A slab cut parallel to the (10$\bar{1}$0) plane of MnNbAs$_{2}$ (~9 Å thick, outermost As replaced by P) was studied in PBEsol, where its theoretical electronic band gap equals 0.00 eV. Li3AgAuF5 (space group Imm2) was studied in PBE, where its theoretical electronic band gap equals 0.00 eV.